Calculated properties

Calculations on MnCo3Ga4 (P4/mmm) with BEEF-vdW yield a V/N of 12.5 Å3/atom. Calculations on Ti3Nb3Si2 (Pmm2) (1 + 1 superlattice) with PBEsol yield a V/N of 15.7 Å3/atom. Calculations on ZnCdSe2 (P3m1) (3 + 3 superlattice) with HSE06 yield a V/N of 26.0 Å3/atom. Calculations on UAuSn (P63/mmc) with PBEsol yield a V/N of 20.9 Å3/atom. Calculations on SrZn2Bi2 (I4/mmm) with PBEsol yield a V/N of 26.5 Å3/atom. With PBEsol, we obtain for Ba2Mg4CoPt (C2/m) (2/2 SL) a V/N of 25.2 Å3/atom. With rigid-ion Morse (force field), we obtain for LiNbO3-type ZnGeO3 (R3c) a V/N of 9.4 Å3/atom. With PBEsol, we obtain for Sr2La2LiCuS2Te4 (C2/m) (2/2 SL) a V/N of 27.6 Å3/atom.